Computed values

La2RhSe (R-3m)
functional: r2SCAN+rVV10
electrons per atom (filled shells, La 5d): 1.9
band centre from the Fermi level (filled shells, La 5d): -2.66 eV
electrons per atom (filled shells, La 4f): 0.2
band centre from the Fermi level (filled shells, La 4f): -2.21 eV
electrons per atom (filled shells, Rh 4d): 8.4
band centre from the Fermi level (filled shells, Rh 4d): -2.44 eV